Calculated properties

Formula	Space group	System	Method	Remark	Result	lab value
CoPtPdZn	Pmm2	-	DFT (r2SCAN)	-	density of states at the Fermi level 0.394 states/eV per atom; Fermi-surface average of vF 5.864 10⁵ m/s; spin polarization near EF -39.64 %; maximum local spin moment 2.216 μ_B	-
Ta2MoCd	Fm-3m	-	DFT-LDA	-	density of states at the Fermi level 0.279 states/eV per atom; Fermi-surface average of vF 2.425 10⁵ m/s	-
PtBi4	P4/nbm	-	DFT (PBE)	-	density of states at the Fermi level 0.456 states/eV per atom	-
face-centered cubic palladium	-	-	DFT (r2SCAN)	-	density of states at the Fermi level 2.319 states/eV per atom; Fermi-surface average of vF 2.728 10⁵ m/s; Hill-averaged shear modulus GH 40.22 GPa; Young's modulus (Voigt–Reuss–Hill average) 112.5 GPa; single-crystal elastic constant C11 212.9 GPa; single-crystal elastic constant C12 170.5 GPa	shear modulus 50 GPa (fcc, 298 K, annealed), Young's modulus 117 GPa (fcc), C11 227.1 GPa (single crystal, 300 K), C12 173 GPa (single crystal, 298 K)
CuTa2P3F3	Cm	-	DFT-LDA	doubtful	density of states at the Fermi level 0.364 states/eV per atom	-
A15 Mo3Pt	Pm-3n	-	DFT (r2SCAN)	-	density of states at the Fermi level 0.827 states/eV per atom	-
Pd2HgAg	C2/m	-1% biaxial strain parallel to (010)	DFT (r2SCAN)	-	density of states at the Fermi level 0.443 states/eV per atom; E_strain 2.061 meV/atom; mean in-plane normal stress in the tension-positive convention -1.664 GPa	-
Ge	Fm-3m	-	DFT (PBE)	-	density of states at the Fermi level 0.474 states/eV per atom; Fermi-surface average of vF 15.40 10⁵ m/s; single-crystal elastic constant C11 58.57 GPa; single-crystal elastic constant C12 62.94 GPa; single-crystal elastic constant C44 15.74 GPa	-
Pb2CGe	R3m	+3.6% [0001]/[1-100] shear strain	DFT (PBEsol)	-	density of states at the Fermi level 0.254 states/eV per atom; E_strain 2.204 meV/atom; shear stress 0.754 GPa	-
rock-salt scandium arsenide	-	-	DFT (PBE)	-	density of states at the Fermi level 0.134 states/eV per atom; Hill-averaged shear modulus GH 53.90 GPa; Young's modulus (Voigt–Reuss–Hill average) 133.7 GPa; single-crystal elastic constant C11 192.3 GPa; single-crystal elastic constant C12 32.61 GPa; single-crystal elastic constant C44 41.23 GPa	-
PtNiGeSi	Pmn2_1	-	DFT (PBE)	-	density of states at the Fermi level 0.287 states/eV per atom	-
HfTiN	Pmn2_1	-	DFT (PBE)	-	density of states at the Fermi level 0.470 states/eV per atom	-